compound  space group  case  method  remark  result
LaNiAs2  P4/nmm  ε_biax = +2% in the (001) plane, all other strains zero  HISS+SOC  -  electronic DOS in a window of about ±0.2 eV centered on the Fermi energy 0.353 states/eV per atom; energy relative to the unstrained structure 10.87 meV atom⁻¹; average in-plane stress (tensile positive) 4.004 GPa
C4H12I2CuN20  P4nc  -  rVV10  without LO-TO splitting  top zone-centre optical mode 3446 1/cm
Rb2NaTa3Se9  P-3m1  -  DFT (PBEsol)  -  electronic DOS in a window of about ±0.4 eV centered on the Fermi energy 0.376 states/eV per atom
MnAl2B2  P4/mbm  -  DFT (PBEsol)  -  electronic DOS in a window of about ±0.2 eV centered on the Fermi energy 0.553 states/eV per atom; spin polarization near E_F -27.13 %; modulus of rigidity (Hill average) 131.1 GPa; isotropic Young's modulus in the Voigt–Reuss–Hill (VRH) scheme 323.5 GPa; C11 430.1 GPa; C12 106.5 GPa
In4N3P  Cm  ε_biax = +1.6% in the (001) plane  GFN1-xTB (tight binding)  -  average volume per atom 19.9 Å^3/atom
HfNbCoGe2  C2/m  ε_biax = +2% in the (001) plane  DFT (r2SCAN)  -  lattice parameter along the a axis 9.663 angstrom; b-axis length 4.008 angstrom; unit-cell edge length c 9.375 angstrom; mass per unit volume 9.900 g/cm^3; avg. NN distance r_NN 2.465 angstrom; min. Ge–1NN distance 2.296 angstrom
Sc3Se2S2  C2/m  -  vdW-DF  -  electronic DOS in a window of about ±0.2 eV centered on the Fermi energy 0.476 states/eV per atom
RbBaCl3  R-3  -  PET-OMat-S (machine-learned potential)  without LO-TO splitting  top zone-centre optical mode 173 1/cm